Relaxed structures from a DFT study of these cases:
- C on O's site with added F near the interface of amorphous HfO2 on amorphous InGaZnO4
- C on O's site near the interface of amorphous HfO2 on amorphous InGaZnO4

They can include metastable forms and reference structures, such as a clean host or a free molecule. Learned potentials proposed many of the starting structures, and made any amorphous part.

A periodic cell (CFGa20Hf40In20O159Zn20, charge +5), relaxed in r2SCAN:
261
Lattice="11 0 0 0 11 0 0 0 26.3517" pbc="T T T"
O 7.744 0.849 0.106
O 5.91 8.268 0.065
O 5.254 10.867 0.403
Ga 0.715 4.374 0.592
O 4.32 4.95 0.71
O 10.071 5.417 0.684
O 3.329 8.045 0.67
In 9.351 2.065 0.778
Zn 5.346 1.76 0.974
O 7.189 5.429 1.448
O 10.493 7.766 1.391
Zn 6.996 7.456 1.616
O 7.675 9.407 1.574
Zn 3.07 3.69 1.735
O 1.635 5.505 1.745
In 9.808 9.721 1.698
O 0.949 10.001 1.656
In 4.769 9.427 1.779
In 1.909 0.879 1.907
O 1.085 2.909 2.005
Zn 7.296 0.361 2.073
O 3.727 1.918 2.105
Zn 5.751 4.271 2.055
In 3.512 6.476 2.181
Ga 8.888 5.348 2.287
O 6.526 2.48 2.408
O 9.283 0.677 2.499
O 9.227 3.476 2.495
Ga 0.52 6.782 2.535
O 5.237 7.606 2.731
O 3.284 10.333 2.908
O 4.163 4.61 3.215
O 1.945 7.639 3.261
O 5.859 10.872 3.332
O 7.939 6.708 3.404
Ga 1.699 9.475 3.535
In 0.079 3.702 3.629
O 10.387 5.736 3.561
Zn 7.9 2.589 3.732
Zn 4.255 0.978 3.759
O 10.285 9.223 3.86
O 1.192 0.363 3.961
In 10.141 0.284 4.554
In 6.005 7.18 4.596
In 9.115 7.737 4.755
Ga 6.734 10.468 4.862
O 10.618 2.34 5.08
O 4.03 6.449 5.147
O 7.273 8.788 5.087
O 8.096 0.742 5.185
In 3.758 4.338 5.202
O 1.566 4.434 5.194
O 8.24 3.686 5.271
O 3.561 1.81 5.427
O 2.188 9.254 5.394
In 2.006 0.4 5.979
Ga 3.108 7.771 6.004
O 6.944 6.285 6.213
O 5.394 3.873 6.339
O 5.808 0.129 6.361
Ga 9.704 3.302 6.374
Ga 7.092 4.489 6.423
O 0.028 10.605 6.44
C 1.328 4.357 6.475
O 9.836 7.482 6.692
O 4.777 8.317 6.765
Zn 4.893 2.071 6.92
Zn 0.482 8.624 6.901
O 0.153 4.393 6.957
Ga 7.69 0.881 7.054
O 2.36 4.247 7.231
O 1.956 7.333 7.356
Ga 4.772 10.002 7.418
O 9.252 2.023 7.606
Zn 5.723 6.837 7.625
F 1.164 1.68 7.701
O 8.545 4.658 7.735
O 3.076 10.647 7.722
O 6.662 2.09 7.978
Ga 8.971 6.491 7.972
O 8.439 10.48 8.007
In 10.398 0.338 8.316
O 4.156 2.578 8.807
Zn 2.206 2.908 8.793
O 7.385 7.208 8.766
O 0.473 9.475 8.845
Zn 2.845 6.675 8.889
O 4.683 5.865 8.973
O 5.648 10.134 9.013
In 8.299 3.044 9.309
In 7.505 9.215 9.33
Ga 2.249 10.003 9.293
Zn 5.764 1.11 9.52
Ga 4.923 4.086 9.562
O 10.097 6.779 9.561
O 3.345 8.61 9.89
O 6.678 4.396 10.108
O 9.998 1.202 10.169
Ga 10.657 8.482 10.186
O 2.029 0.448 10.354
O 7.264 1.719 10.602
O 1.648 3.06 10.621
O 2.211 6.051 10.614
In 6.354 6.452 10.643
O 9.071 9.298 10.778
O 9.373 3.928 10.863
Ga 4.729 9.606 10.855
Ga 9.632 5.713 11.028
O 4.894 0.407 11.122
O 6.316 8.586 11.075
Zn 0.55 1.252 11.332
In 3.366 1.731 11.389
O 4.516 3.535 11.356
O 1.005 8.508 11.411
In 8.672 0.497 11.62
Ga 1.587 4.627 11.585
Ga 2.699 7.57 11.658
O 8.172 6.509 11.792
Zn 6.595 3.076 11.932
O 4.582 6.493 11.945
O 10.994 5.303 12.341
O 3.763 9.052 12.434
O 10.775 10.703 12.545
In 8.26 8.574 12.733
Ga 4.284 4.881 12.818
O 8.106 2.135 13.04
In 9.652 3.47 12.974
O 2.569 4.056 13.095
Ga 0.587 9.123 13.109
O 0.328 2.289 13.156
Zn 5.244 7.958 13.216
O 2.98 1.052 13.333
O 7.848 10.565 13.269
O 6.057 4.376 13.359
O 1.895 6.979 13.354
O 10.166 8.002 13.617
Zn 7.375 5.848 13.883
O 6.931 7.669 13.942
Zn 3.397 10.293 14.111
Zn 10.733 0.567 14.201
O 9.205 5.079 14.188
Hf 10.903 6.289 14.286
Hf 2.046 2.465 14.395
O 1.666 9.237 14.626
O 4.126 5.646 14.679
Hf 7.782 1.027 14.853
O 4.504 8.468 14.979
Hf 2.899 7.255 15.098
O 6.167 2.361 15.343
Hf 5.365 4.222 15.484
O 9.464 0.302 15.579
O 1.123 0.793 15.574
O 9.044 2.737 15.559
O 3.609 2.882 15.723
O 1.387 6.023 15.69
O 1 3.272 15.928
O 6.969 5.384 15.9
O 6.474 10.888 15.919
O 3.843 10.763 15.979
O 10.013 6.268 16.219
Hf 8.903 4.579 16.385
Hf 5.612 9.142 16.534
Hf 4.95 1.274 16.613
O 7.297 8.12 16.732
Hf 1.227 10.007 16.683
Hf 10.535 1.821 16.883
O 2.338 8.059 16.974
O 10.769 8.545 17.011
O 5.081 4.345 17.448
Hf 2.288 3.458 17.467
Hf 0.662 6.778 17.487
O 10.322 3.856 17.659
O 4.85 7.482 17.678
O 10.762 10.933 17.799
Hf 8.855 8.716 17.85
Hf 6.462 6.205 17.996
O 7.883 4.589 18.134
O 6.175 1.537 18.21
O 3.71 2.142 18.213
O 2.387 10.327 18.23
O 9.111 1.788 18.34
O 1.239 2.061 18.38
O 1.976 5.224 18.431
O 5.088 9.942 18.419
O 7.967 10.307 18.485
Hf 3.445 8.537 18.905
O 7.956 7.263 18.986
O 10.508 6.184 19.083
Hf 5.481 3.282 19.207
Hf 9.312 3.589 19.41
O 1.55 7.789 19.487
Hf 9.63 0.262 19.566
Hf 2.644 0.851 19.576
O 5.664 5.486 19.646
Hf 6.286 0.04 19.691
O 9.924 8.929 19.797
O 7.217 3.035 20.219
Hf 1.129 5.633 20.297
O 4.744 1.295 20.392
O 0.56 0.127 20.514
O 2.96 9.947 20.547
O 0.28 3.905 20.6
Hf 9.195 6.943 20.576
O 4.137 7.643 20.595
O 9.72 1.98 20.734
O 4.17 3.803 20.66
O 8.793 5.005 20.837
O 8.001 0.085 20.854
Hf 0.748 9.11 20.967
O 2.295 1.982 21.254
Hf 4.494 5.737 21.412
O 5.923 9.78 21.403
O 0.037 6.974 21.618
Hf 0.383 2.106 21.784
O 2.381 5.856 21.865
O 7.954 7.74 21.934
Hf 7.511 3.855 22.029
Hf 4.115 2.346 22.207
O 6.278 5.425 22.206
Hf 4.076 9.248 22.177
Hf 7.843 9.754 22.364
O 1.99 8.595 22.538
O 10.049 9.52 22.452
O 4.019 0.22 22.819
O 6.147 2.496 22.889
O 4.062 4.28 23.088
O 4.891 7.51 23.142
O 8.754 2.708 23.238
O 0.631 0.709 23.417
O 8.4 5.244 23.409
Hf 1.417 6.847 23.379
O 0.427 3.279 23.471
Hf 7.038 6.778 23.567
O 8.512 0.081 23.927
O 7.102 8.784 24.047
O 3.188 2.16 24.171
Hf 9.761 4.122 24.343
Hf 10.352 10.343 24.298
O 6.135 0.124 24.441
Hf 7.277 1.817 24.484
O 10.892 5.934 24.475
O 2.827 6.285 24.737
O 3.672 9.368 24.682
Hf 4.191 0.4 24.823
O 5.65 5.747 24.927
O 0.547 8.504 24.892
Hf 1.2 1.939 24.976
Hf 4.005 4.137 25.052
Hf 4.406 7.469 25.187
O 8.168 6.741 25.417
O 5.37 2.573 25.55
O 8.18 3.395 25.637
Hf 10.008 7.22 25.84
O 9.257 9.265 25.823
Hf 7.178 9.84 25.785
O 10.774 0.656 25.901
O 10.73 3.141 25.944
Zn 7.169 5.029 25.934
O 2.191 3.652 25.97
O 2.432 0.49 26.088
In 1.93 9.373 26.21

A periodic cell (CFGa20Hf40In20O159Zn20, charge +5), relaxed in HSE06:
261
Lattice="11 0 0 0 11 0 0 0 26.3517" pbc="T T T"
O 7.744 0.859 0.105
O 5.907 8.284 0.057
O 5.262 10.876 0.403
Ga 0.716 4.376 0.581
O 4.32 4.939 0.711
O 10.08 5.426 0.671
O 3.332 8.058 0.656
In 9.358 2.053 0.762
Zn 5.34 1.765 0.977
O 7.199 5.436 1.45
O 10.481 7.764 1.393
Zn 6.998 7.457 1.603
O 7.683 9.403 1.556
O 0.947 10.005 1.644
Zn 3.062 3.703 1.748
O 1.642 5.514 1.717
In 9.81 9.713 1.713
In 4.789 9.423 1.755
In 1.91 0.88 1.899
O 1.085 2.909 1.998
Zn 7.305 0.347 2.071
O 3.712 1.929 2.104
Zn 5.747 4.287 2.063
In 3.506 6.487 2.141
Ga 8.901 5.346 2.273
O 6.501 2.493 2.422
O 9.285 0.675 2.487
O 9.229 3.471 2.469
Ga 0.519 6.773 2.519
O 5.231 7.604 2.715
O 3.302 10.341 2.848
O 4.148 4.656 3.218
O 1.94 7.643 3.229
O 5.874 10.87 3.34
O 7.949 6.695 3.415
O 10.405 5.699 3.529
Ga 1.759 9.477 3.505
In 0.07 3.68 3.611
Zn 4.261 0.978 3.745
Zn 7.908 2.601 3.707
O 1.194 0.33 3.947
O 10.208 9.228 3.861
In 10.15 0.261 4.553
In 6.002 7.162 4.569
In 9.07 7.759 4.769
Ga 6.733 10.467 4.874
O 10.606 2.317 5.048
O 7.226 8.773 5.086
O 8.116 0.702 5.21
O 1.574 4.398 5.185
In 3.755 4.409 5.2
O 4.04 6.489 5.174
O 8.246 3.66 5.274
O 2.26 9.275 5.349
O 3.558 1.735 5.433
In 2.016 0.361 5.972
Ga 3.123 7.81 6.034
O 6.913 6.266 6.192
O 5.397 3.849 6.255
O 5.828 0.121 6.384
Ga 9.708 3.261 6.357
Ga 7.09 4.479 6.401
O 0.044 10.586 6.448
C 1.323 4.332 6.457
O 9.808 7.475 6.686
O 4.766 8.328 6.828
Zn 4.886 2.08 6.9
O 0.146 4.366 6.919
Zn 0.447 8.607 6.943
Ga 7.685 0.871 7.067
O 2.341 4.243 7.221
O 1.953 7.366 7.362
Ga 4.779 10.016 7.446
O 9.254 2.024 7.624
Zn 5.731 6.839 7.625
F 1.159 1.659 7.711
O 8.517 4.668 7.732
O 3.073 10.633 7.731
O 6.669 2.108 7.963
Ga 8.959 6.489 7.977
O 8.437 10.483 8.033
In 10.389 0.336 8.318
O 4.173 2.596 8.803
Zn 2.215 2.882 8.79
O 7.384 7.219 8.766
Zn 2.854 6.693 8.896
O 0.466 9.488 8.868
O 4.679 5.859 8.963
O 5.661 10.162 9.032
In 8.264 3.077 9.288
In 7.498 9.215 9.343
Ga 2.249 10.003 9.298
Zn 5.761 1.133 9.53
Ga 4.913 4.102 9.583
O 10.093 6.793 9.554
O 3.347 8.623 9.908
O 6.667 4.416 10.12
O 10.017 1.149 10.194
Ga 10.649 8.492 10.202
O 2.063 0.436 10.374
O 7.274 1.744 10.594
O 1.684 3.053 10.624
O 2.231 6.05 10.623
In 6.367 6.462 10.655
O 9.379 3.936 10.821
O 9.058 9.287 10.789
Ga 4.731 9.617 10.871
Ga 9.642 5.719 11.012
O 4.9 0.416 11.139
O 6.305 8.582 11.063
Zn 0.565 1.165 11.355
In 3.373 1.732 11.409
O 4.517 3.533 11.366
O 1.003 8.485 11.414
In 8.655 0.509 11.614
Ga 1.608 4.617 11.575
Ga 2.708 7.572 11.661
O 8.189 6.508 11.782
Zn 6.595 3.085 11.94
O 4.597 6.487 11.946
O 0.005 5.287 12.316
O 3.771 9.046 12.444
O 10.798 10.655 12.57
Ga 4.289 4.886 12.826
In 8.291 8.582 12.75
In 9.677 3.463 12.902
O 8.129 2.144 13.038
O 2.573 4.057 13.1
Ga 0.605 9.078 13.124
O 0.327 2.272 13.155
Zn 5.257 7.949 13.225
O 2.978 1.059 13.343
O 7.864 10.572 13.255
O 6.056 4.379 13.368
O 1.894 6.989 13.36
O 10.176 7.968 13.621
Zn 7.406 5.837 13.887
O 6.958 7.659 13.916
Zn 3.396 10.295 14.122
Zn 10.743 0.551 14.202
O 9.234 5.024 14.176
Hf 10.918 6.254 14.28
Hf 2.04 2.467 14.398
O 1.674 9.225 14.645
O 4.128 5.649 14.68
Hf 7.781 1.041 14.858
O 4.517 8.455 14.987
Hf 2.9 7.263 15.107
O 6.137 2.357 15.327
Hf 5.367 4.229 15.484
O 9.462 0.3 15.567
O 1.121 0.775 15.59
O 8.988 2.709 15.616
O 3.587 2.9 15.74
O 1.401 6.014 15.688
O 0.97 3.247 15.919
O 6.983 5.378 15.893
O 6.488 10.905 15.936
O 3.886 10.755 15.979
O 10.034 6.239 16.196
Hf 8.906 4.568 16.388
Hf 5.607 9.161 16.542
Hf 4.948 1.286 16.62
O 7.295 8.138 16.745
Hf 1.2 9.991 16.697
Hf 10.507 1.798 16.887
O 2.325 8.05 16.98
O 10.752 8.523 17.015
O 5.127 4.346 17.448
Hf 2.243 3.441 17.469
Hf 0.657 6.764 17.481
O 10.324 3.84 17.662
O 4.852 7.495 17.679
O 10.723 10.906 17.804
Hf 8.848 8.735 17.863
Hf 6.464 6.209 18.001
O 7.909 4.624 18.14
O 6.159 1.544 18.22
O 3.693 2.161 18.218
O 2.378 10.32 18.225
O 9.114 1.788 18.365
O 1.223 2.03 18.376
O 1.96 5.214 18.428
O 5.079 9.947 18.43
O 7.955 10.316 18.514
Hf 3.442 8.538 18.907
O 7.956 7.277 18.992
O 10.506 6.184 19.085
Hf 5.472 3.288 19.213
Hf 9.315 3.593 19.417
O 1.55 7.782 19.488
Hf 9.62 0.266 19.59
Hf 2.634 0.847 19.573
O 5.652 5.493 19.643
Hf 6.28 0.043 19.7
O 9.92 8.932 19.808
O 7.214 3.058 20.215
Hf 1.124 5.639 20.296
O 4.736 1.302 20.392
O 0.556 0.128 20.516
O 2.951 9.945 20.541
O 0.284 3.905 20.594
Hf 9.192 6.944 20.574
O 4.129 7.648 20.599
O 9.719 1.987 20.749
O 4.172 3.81 20.67
O 7.991 0.097 20.87
O 8.808 5.005 20.855
Hf 0.746 9.107 20.965
O 2.296 1.983 21.247
Hf 4.49 5.74 21.418
O 5.924 9.781 21.401
O 0.039 6.986 21.61
Hf 0.387 2.111 21.782
O 2.374 5.859 21.864
O 7.966 7.746 21.944
Hf 7.505 3.864 22.031
Hf 4.114 2.348 22.206
O 6.279 5.442 22.199
Hf 4.075 9.253 22.168
Hf 7.845 9.758 22.37
O 1.987 8.599 22.535
O 10.044 9.533 22.458
O 4.021 0.223 22.821
O 6.144 2.506 22.889
O 4.063 4.284 23.089
O 4.89 7.523 23.139
O 8.739 2.718 23.245
O 0.628 0.719 23.417
O 8.38 5.24 23.424
Hf 1.417 6.853 23.376
O 0.415 3.28 23.47
Hf 7.036 6.786 23.565
O 8.504 0.079 23.939
O 7.097 8.791 24.044
O 3.188 2.162 24.169
Hf 9.753 4.126 24.344
Hf 10.351 10.354 24.301
O 6.134 0.135 24.442
Hf 7.267 1.828 24.488
O 10.886 5.947 24.463
O 2.827 6.304 24.732
O 3.667 9.379 24.683
Hf 4.191 0.403 24.821
O 5.646 5.763 24.93
O 0.552 8.516 24.901
Hf 1.2 1.949 24.97
Hf 4.005 4.141 25.05
Hf 4.406 7.486 25.175
O 8.173 6.756 25.413
O 5.365 2.578 25.548
O 8.181 3.399 25.638
Hf 10.011 7.232 25.835
O 9.265 9.272 25.819
Hf 7.188 9.853 25.776
O 10.772 0.672 25.892
O 10.727 3.146 25.941
Zn 7.179 5.045 25.931
O 2.187 3.659 25.957
O 2.426 0.492 26.084
In 1.933 9.383 26.209

A periodic cell (CFGa20Hf40In20O159Zn20, charge +4, net moment 1 μB), relaxed in HSE06:
261
Lattice="11 0 0 0 11 0 0 0 26.3517" pbc="T T T"
O 7.809 1.085 0.062
O 5.992 8.446 0.128
In 1.688 9.359 0.234
O 5.161 0.035 0.413
Ga 0.759 4.428 0.66
O 3.388 8.254 0.68
In 9.46 2.207 0.809
O 4.379 5.232 0.757
Zn 5.223 1.941 0.862
O 10.311 5.706 0.868
O 0.127 8.028 1.143
O 7.674 9.798 1.529
O 7.193 5.686 1.589
Zn 6.959 7.726 1.686
Zn 3.202 3.957 1.779
In 4.713 9.646 1.838
In 1.818 1.082 1.933
In 9.69 9.547 1.91
O 0.72 10.327 1.903
Zn 7.25 0.655 2.005
O 0.688 2.892 1.973
O 1.748 5.421 1.957
O 3.603 2.132 2.067
O 6.468 2.587 2.208
Zn 5.869 4.418 2.152
Ga 8.953 5.646 2.212
In 3.559 6.681 2.254
O 9.098 3.78 2.483
Ga 0.565 6.803 2.477
O 8.745 7.544 2.522
O 9.127 1.07 2.757
O 5.252 7.847 2.832
O 3.15 10.535 2.946
O 1.919 7.824 3.171
O 5.84 0.028 3.28
O 4.356 4.821 3.277
Zn 7.901 2.661 3.599
In 10.891 3.814 3.641
O 10.403 5.91 3.646
Ga 1.558 9.622 3.592
Zn 4.259 1.176 3.672
O 10.307 9.388 3.998
O 1.152 0.732 4.178
In 10.099 0.469 4.648
In 9.007 7.708 4.637
O 7.447 6.117 4.814
In 5.692 7.31 4.806
Ga 6.706 10.477 4.786
O 1.625 4.24 4.958
O 3.689 6.61 4.987
O 7.171 8.762 4.979
O 6.769 3.116 5.08
O 10.018 2.834 5.215
In 3.951 4.451 5.224
O 3.731 2.222 5.322
O 8.115 0.532 5.408
O 2.067 9.351 5.429
Ga 7.083 4.691 5.891
O 5.426 0.026 5.988
In 2.051 0.473 6.036
Zn 5.474 2.023 6.134
Ga 2.907 7.819 6.093
C 1.502 4.186 6.198
O 5.432 5.132 6.578
O 9.724 7.643 6.594
O 0.019 10.832 6.569
O 4.716 8.219 6.756
Zn 0.303 8.819 6.843
Ga 9.953 3.579 6.874
O 2.386 4.401 7.022
Ga 7.915 0.94 7.184
O 8.284 4.657 7.326
Ga 4.817 9.974 7.343
O 1.727 7.465 7.42
F 1.177 1.912 7.615
O 10.696 5.036 7.669
O 3.12 10.671 7.679
O 6.545 2.042 7.754
Ga 9.23 6.377 7.827
Zn 5.524 6.677 7.77
O 9.276 2.155 7.85
O 8.568 10.554 8.174
In 10.459 0.404 8.524
Zn 1.226 5.932 8.486
O 7.446 7.061 8.551
O 5.865 10.271 8.768
O 0.562 9.541 8.908
In 7.791 3.337 9.072
Zn 2.176 2.242 9.186
In 7.579 9.083 9.186
Ga 2.368 9.937 9.237
Zn 5.592 1.202 9.358
O 4.048 2.702 9.352
O 4.59 6.208 9.371
O 10.268 6.805 9.473
Ga 4.383 4.416 9.909
O 3.646 8.816 9.929
O 2.269 5.493 10.128
O 2.139 0.435 10.232
O 6.281 4.411 10.246
Ga 10.862 8.47 10.26
O 7.185 1.822 10.38
O 10.139 0.991 10.455
O 9.104 3.952 10.581
Ga 3.139 7.128 10.623
In 6.406 6.546 10.676
O 9.188 9.14 10.689
O 1.538 2.744 10.933
Ga 9.689 5.676 10.851
O 6.428 8.656 10.907
O 4.96 0.513 11.078
O 1.422 7.985 11.137
Ga 4.885 9.691 11.104
In 8.396 0.505 11.401
In 3.422 1.744 11.541
Zn 0.688 0.592 11.579
Ga 1.74 4.404 11.646
O 8.252 6.449 11.657
O 3.763 4.006 11.757
Zn 6.809 3.213 11.862
O 4.547 6.725 11.889
O 0.031 5.125 11.956
In 9.847 3.175 12.462
O 0.22 9.913 12.544
In 8.69 8.451 12.689
O 4.29 9.386 12.807
O 8.03 2.08 12.918
Ga 4.505 5.233 12.934
Ga 1.095 8.328 13.027
O 7.96 10.436 13.064
O 10.946 1.611 13.176
O 6.203 4.501 13.195
O 2.777 1.012 13.326
O 10.454 7.438 13.375
O 1.512 3.96 13.529
O 2.056 6.695 13.465
Zn 5.602 8.325 13.612
Zn 7.811 5.752 13.749
O 7.259 7.583 13.827
O 9.473 4.558 13.986
Zn 10.488 10.787 14.043
Hf 0.3 5.672 14.146
Zn 3.349 10.298 14.204
Hf 1.579 2.167 14.467
Hf 7.517 0.918 14.692
O 4.255 5.471 14.725
O 1.88 8.867 14.738
O 5.752 2.241 15.096
Hf 3.014 7.123 15.294
Hf 5.692 4.208 15.438
O 4.734 8.196 15.363
O 9.122 10.917 15.389
O 0.795 0.344 15.531
O 7.38 5.158 15.644
O 8.554 2.353 15.737
O 6.171 10.801 15.75
O 3.012 2.656 15.833
O 1.683 5.631 15.845
O 0.235 2.848 15.869
O 10.244 6.005 15.89
O 3.436 10.715 16.083
Hf 9.203 4.284 16.209
Hf 4.581 1.255 16.534
Hf 10.139 1.222 16.614
Hf 1.307 9.713 16.745
Hf 5.853 9.042 16.835
O 7.521 8.036 16.958
O 2.397 7.846 17.134
O 10.812 8.248 17.145
O 5.426 4.318 17.365
Hf 1.811 3.376 17.453
Hf 0.604 6.396 17.457
O 10.89 4.319 17.651
O 10.493 10.599 17.821
O 5.09 7.41 17.942
O 5.872 1.476 18.047
O 8.32 4.658 17.968
Hf 6.755 6.122 18.201
Hf 9.052 8.756 18.152
O 9.361 1.998 18.302
O 3.488 2.294 18.252
O 2.269 10.233 18.353
O 1.051 1.91 18.502
O 2.106 5.155 18.558
O 5.104 9.928 18.553
O 7.965 10.397 18.577
Hf 3.541 8.494 19.018
Hf 5.216 3.22 19.148
O 8.124 7.206 19.23
Hf 9.822 3.812 19.318
O 10.598 6.114 19.334
Hf 9.651 0.433 19.635
Hf 2.549 0.847 19.639
O 5.86 5.29 19.747
O 1.672 7.764 19.699
Hf 6.31 0.264 19.754
O 9.991 8.905 19.994
O 6.84 2.515 20.15
O 4.548 1.295 20.357
Hf 1.382 5.759 20.385
O 0.497 0.18 20.601
O 8.645 4.815 20.568
O 2.967 9.934 20.615
O 9.693 2.211 20.746
O 0.438 4.012 20.707
O 4.258 7.614 20.673
O 4.13 3.857 20.756
O 8.1 0.181 20.929
Hf 9.273 6.742 20.921
Hf 0.806 9.121 21.037
O 2.249 2.001 21.328
O 5.967 9.956 21.451
Hf 4.662 5.726 21.564
Hf 7.49 3.581 21.703
Hf 0.37 2.215 21.849
O 0.184 7.027 21.772
O 7.888 7.86 21.881
O 2.55 5.93 22.01
Hf 4.162 9.27 22.215
Hf 4.088 2.355 22.264
O 6.483 5.24 22.321
Hf 7.869 9.82 22.405
O 2.076 8.681 22.614
O 10.034 9.567 22.598
O 3.986 0.276 22.818
O 6.123 2.436 22.825
O 8.944 5.707 22.872
O 5.052 7.43 23.095
O 8.662 2.931 23.213
O 4.146 4.308 23.173
O 0.583 0.835 23.473
O 0.382 3.399 23.503
Hf 7.215 6.772 23.517
Hf 1.567 6.953 23.456
O 8.474 0.136 24.027
O 7.156 8.79 24.118
O 3.183 2.18 24.272
Hf 9.695 4.419 24.254
Hf 10.359 10.443 24.37
O 6.085 0.317 24.533
Hf 7.229 2.029 24.529
O 3.923 9.339 24.469
O 0.101 6.034 24.595
Hf 4.089 0.319 24.823
O 2.991 6.364 24.823
O 0.608 8.664 24.905
Hf 1.164 2.089 24.999
O 5.778 5.881 24.959
Hf 4.038 4.334 25.117
O 8.447 6.44 25.236
Hf 4.579 7.577 25.205
O 5.508 2.946 25.572
O 8.22 3.635 25.562
Hf 10.149 7.334 25.81
Hf 7.229 10.047 25.766
O 10.75 0.86 25.949
O 10.708 3.401 25.895
O 9.265 9.266 25.868
O 2.346 0.387 26.115
O 2.257 3.71 26.101
Zn 7.115 5.108 26.103
